| formula | space group | case | method | remark | step dipole moment per period (positive if it lowers the work function) [D] |
|---|---|---|---|---|---|
| MoSi2 | - | [1-10] step on the (110) surface, C11b, vicinal (3 3 -2), L_terrace = 11.7 Å, single-height unreconstructed step, PBEsol ground-state termination at intermediate chemical potentials, minimum coordination 5 on Si, Δn(Si) = +1 per period relative to crystal and terraces | LDA on rescaled PBEsol geometries | such dipoles came out smaller than the few measured ones | -0.081 |
| cubic Co | Fm-3m | loosely packed step along the [11-2] direction on the (111) facet, obtained from the unreconstructed stepped (132) surface with single-layer steps and 4.9 Å terraces | DFT (PBEsol) | such dipoles came out smaller than the few measured ones | 0.413 |